formula; case; functional; remark; result
Q³ α-cristobalite SiO₂(101) surface (4.9 SiOH nm⁻²); band of the symmetric C-H stretch of CH3 bonded to Si (2 modes per cell) at the reacting site after the step O-H* + SiMe3(NC4H8) → O-SiMe2(NC4H8)* + CH4, supercell cross-section 1.6 nm²; DFT (PBEsol); "not checked against measurements; the product may have lower forms; rough, from few k-points"; IR intensity per cell summed over both in-plane directions 2.9 km/mol
clean Si(001)-2×1; band of the antisymmetric Si-H stretch of SiH2 bonded to Ge and Si (one mode per cell) at the reacting site after the step Si2H6(g) → Si2H5* + H* (at neighbouring atoms of two dimers in one row (bare Si and bare Ge)), 2.4 nm² cell; r2SCAN+rVV10; "not checked against measurements; the product may have lower forms"; infrared intensity per cell for polarization perpendicular to the surface 0.2 km/mol